First-principles data

compound	space group	case	theory	remark	E_surf [J m⁻²]
Cs2MgBr4	I4/mmm	(100) surface, 8.0 Å film	PET-MAD-S 1.6 (machine-learned potential)	-	0.22
Cu2GeSSe2	Cmc21, orthorhombic	(100)-oriented surface, 17.3 Å thin film	r2SCAN+rVV10	-	0.36
Mg3Hf2	R-3m	(11-20) surface, 9.5 Å film	MS0	doubtful: it includes the strain energy of another functional's geometry	1.29
Sc2Zr2O7	C2/m, monoclinic	(010)-oriented surface, 8.9 Å thin film	r²SCAN	-	1.15
Be2SnGeP4	I-4, tetragonal	(100)-oriented surface, 10.5 Å thin film	r²SCAN	doubtful: the cells may differ in a second way, such as a distortion that only some of them made, so their differences needn't come from the stated change	1.09
SrLa7	Immm, orthorhombic	(100)-oriented surface, 9.2 Å thin film	PBEsol	-	0.83
MnCoPtGa	F-43m, cubic	(110)-oriented surface, 6.3 Å thin film	PBEsol	-	1.95
BaAgBi	P63/mmc	(11-20) surface, 9.8 Å film	PBEsol	-	0.68
Sc4FeGa	C2/c, monoclinic	(110)-oriented surface, 12.5 Å thin film	r²SCAN	-	1.12
Ag2InBS4	I-4, tetragonal	(100)-oriented surface, 13.9 Å thin film	MS0	doubtful: it includes the strain energy of another functional's geometry	0.59
CrGa2Sb2	Ibam, orthorhombic	(010)-oriented surface, 5.8 Å thin film	PET-OMat-S (machine-learned potential)	-	0.15
Au6In2Sn	C2/m	(100) surface, 4.3 Å film	HSE06	doubtful: it includes the strain energy of another functional's geometry	0.66
NiV2O6	C2/c	(001) surface, 10.6 Å film	mBEEF	doubtful: it includes the strain energy of another functional's geometry	0.83
InAl3PAs3	R3m, rhombohedral	(11-20)-oriented surface, 6.1 Å thin film	HISS	doubtful: it includes the strain energy of another functional's geometry	0.91
Sc3Ga2N5	Immm, orthorhombic	(010)-oriented surface, 4.4 Å thin film	HSE06	-	0.96
Ca2Cu2AsSb	P-6m2, hexagonal	(11-20)-oriented surface, 4.3 Å thin film	MACE-MPA-0 (machine-learned potential)	-	0.84